Simulation summary

Within r2SCAN, NaCl-type scandium monoantimonide is found to have an average DOS within approximately ±0.2 eV of the Fermi level of 0.145 states/eV per atom. VNb2CN2 (space group P-6m2) was studied in r2SCAN, where its average DOS within approximately ±0.2 eV of the Fermi level equals 0.411 states/eV per atom, its polycrystalline shear modulus in the Voigt-Reuss-Hill approximation equals 191.2 GPa, its aggregate Young's modulus Y (VRH) equals 475.9 GPa, its elastic tensor component C11 equals 551.1 GPa, its elastic tensor component C12 equals 200.4 GPa and its elastic tensor component C13 equals 121.3 GPa.